First-principles data

Q: What does r²SCAN+rVV10 give for a free-standing 2D crystal of iron tantalum selenide FeTaSe₄ [No. 8] (1 layer)?
A: The density of states N(E) averaged over approximately E_F ± 0.2 eV is 0.238 states/eV per atom.

Task: estimate the PBE result for the (1 0 0) face of lanthanum copper germanide LaCu₂Ge₂ [No. 139] (6.3 Å film).
Answer: density of states N(E) averaged over approximately E_F ± 0.2 eV 0.562 states/eV per atom

Task: estimate the r2SCAN result for L12 Zr₃Al.
Answer: density of states N(E) averaged over approximately E_F ± 0.2 eV 0.698 states/eV per atom and Fermi velocity averaged over the Fermi surface 3.340 10⁵ m/s

Task: estimate the PBEsol result for the (1 0 0) face of palladium selenide PdSe₂ [No. 205] (6.2 Å film).
Answer: density of states N(E) averaged over approximately E_F ± 0.2 eV 0.262 states/eV per atom

Q: What does BLYP give for ordered PtGe₀.₅Si₀.₅ [No. 11]?
A: The density of states N(E) averaged over approximately E_F ± 0.2 eV is 0.263 states/eV per atom.

Task: estimate the PBE result for the (112̄0) face of zirconium niobium silicide ZrNbSi₂ [No. 166] (7.4 Å film).
Answer: density of states N(E) averaged over approximately E_F ± 0.2 eV 0.683 states/eV per atom

Task: estimate the LDA result for PtSeTe [P3m1].
Answer: density of states N(E) averaged over approximately E_F ± 0.2 eV 0.338 states/eV per atom and Fermi velocity averaged over the Fermi surface 5.406 10⁵ m/s

Task: estimate the PBE result for the (112̄0) face of Au-Cu-Sn compound AuCuSn₂ [No. 164] (4.3 Å film).
Answer: density of states N(E) averaged over approximately E_F ± 0.2 eV 0.511 states/eV per atom

Q: What does r2SCAN give for the (112̄0) face of calcium nitride Ca₂N [No. 166] (9.0 Å film)?
A: The density of states N(E) averaged over approximately E_F ± 0.2 eV is 0.318 states/eV per atom.

Task: estimate the WC result for the (112̄0) face of AlB2-type NbB₂ (7.7 Å film) (remark: doubtful).
Answer: density of states N(E) averaged over approximately E_F ± 0.2 eV 0.247 states/eV per atom

Task: estimate the r2SCAN result for the (110) surface of Ti4CN3 [P4/mmm] (4.2 Å film).
Answer: density of states N(E) averaged over approximately E_F ± 0.2 eV 0.467 states/eV per atom

Task: estimate the LDA result for a sheet of WTe2 [Pmn21] (2 layers).
Answer: density of states N(E) averaged over approximately E_F ± 0.2 eV 0.202 states/eV per atom

Q: What does LDA give for a free-standing 2D crystal of titanium molybdenum sulfide TiMoS₄ [No. 6] (1 layer)?
A: The density of states N(E) averaged over approximately E_F ± 0.2 eV is 0.540 states/eV per atom.

Task: estimate the PBE result for the (0001) surface of dhcp Co [P63/mmc] (13.9 Å film).
Answer: density of states N(E) averaged over approximately E_F ± 0.2 eV 0.845 states/eV per atom, spin polarization around the Fermi energy -62.41 % and maximum atom-resolved spin moment 1.723 μ_B

Task: estimate the PW91 result for the (0 1 0) face of titanium aluminum arsenide TiAlAs [No. 43] (11.1 Å film).
Answer: density of states N(E) averaged over approximately E_F ± 0.2 eV 0.703 states/eV per atom

Q: What does r2SCAN give for CuZnSTe [R3m]?
A: The density of states N(E) averaged over approximately E_F ± 0.2 eV is 0.390 states/eV per atom and the Fermi velocity averaged over the Fermi surface is 4.769 10⁵ m/s.

Task: estimate the PBE result for the (0 1 0) face of palladium platinum germanide PdPt₅Ge₃ [No. 38] (17.3 Å film).
Answer: density of states N(E) averaged over approximately E_F ± 0.2 eV 0.281 states/eV per atom

Q: What does LDA (VWN) give for the (001) surface of Ag [Fm-3m] (6.1 Å film)?
A: The density of states N(E) averaged over approximately E_F ± 0.2 eV is 0.342 states/eV per atom.

Task: estimate the PBE result for the (100) surface of YFe2B2 [I4/mmm] (7.2 Å film).
Answer: density of states N(E) averaged over approximately E_F ± 0.2 eV 0.613 states/eV per atom, spin polarization around the Fermi energy -28.33 % and maximum atom-resolved spin moment 1.548 μ_B

Q: What does PBE give for the (1 1 0) face of Si₂CGe [No. 31] (9.2 Å film)?
A: The density of states N(E) averaged over approximately E_F ± 0.2 eV is 0.233 states/eV per atom.

Task: estimate the r2SCAN result for a (0001)-oriented film of gallium phosphide GaP (about 13 Å thick, with In for the outermost Ga).
Answer: density of states N(E) averaged over approximately E_F ± 0.2 eV 0.532 states/eV per atom

Q: What does LDA give for a free-standing 2D crystal of iron iodide FeI₂ [No. 164] (1 layer)?
A: The density of states N(E) averaged over approximately E_F ± 0.2 eV is 1.262 states/eV per atom, the spin polarization around the Fermi energy is -97.78 % and the maximum atom-resolved spin moment is 3.247 μ_B.

Task: estimate the rev-vdW-DF2 result for the (0 0 1) face of MoPt2-type VPt₂ [No. 71] (4.2 Å film).
Answer: density of states N(E) averaged over approximately E_F ± 0.2 eV 1.870 states/eV per atom

Task: estimate the RPBE result for the (0 1 0) face of titanium niobium oxide TiNbO₄ [No. 65] (13.5 Å film).
Answer: density of states N(E) averaged over approximately E_F ± 0.2 eV 0.568 states/eV per atom

Q: What does PW91 give for the (112̄0) face of copper zinc selenide CuZnSe₂ [No. 160] (7.8 Å film)?
A: The density of states N(E) averaged over approximately E_F ± 0.2 eV is 0.544 states/eV per atom.

Q: What does rev-vdW-DF2 give for the (0 0 1) face of lithium aluminum silicide LiAlSi [No. 129] (19.9 Å film)?
A: The density of states N(E) averaged over approximately E_F ± 0.2 eV is 0.151 states/eV per atom.

Task: estimate the PBE+D4 result for the (1 0 1) face of Na-Au compound Na₂Au [No. 140] (4.4 Å film).
Answer: density of states N(E) averaged over approximately E_F ± 0.2 eV 0.371 states/eV per atom

Task: estimate the PBEsol result for the (1 1 1) face of W (7.3 Å film).
Answer: density of states N(E) averaged over approximately E_F ± 0.2 eV 0.875 states/eV per atom

Q: What does r²SCAN+D3(BJ) give for the (0 0 1) face of tetragonal LaC₂ [No. 139] (16.3 Å film)?
A: The density of states N(E) averaged over approximately E_F ± 0.2 eV is 0.356 states/eV per atom.

Q: What does PBE give for the (1 1 0) face of manganosite (MnO) (7.9 Å film) (remark: not the ground state)?
A: The density of states N(E) averaged over approximately E_F ± 0.2 eV is 0.470 states/eV per atom, the spin polarization around the Fermi energy is 25.44 % and the maximum atom-resolved spin moment is 4.356 μ_B.

Task: estimate the PBEsol result for the (101̄1) face of tin arsenide Sn₄As₃ [No. 166] (7.0 Å film) (remark: doubtful).
Answer: density of states N(E) averaged over approximately E_F ± 0.2 eV 0.283 states/eV per atom

Q: What does PBEsol give for the (110) surface of MnFeNi [I4mm] (3.4 Å film)?
A: The density of states N(E) averaged over approximately E_F ± 0.2 eV is 1.096 states/eV per atom, the spin polarization around the Fermi energy is -41.22 % and the maximum atom-resolved spin moment is 3.569 μ_B.